Computed values

Compound, Space group, Case, Method, Remark, Substitution energy [eV]
wurtzite InN, P63mc, "Ag substituting for In, 1 in 18", DFT-HSE06, doubtful: it includes the strain energy of another functional's geometry, 5.06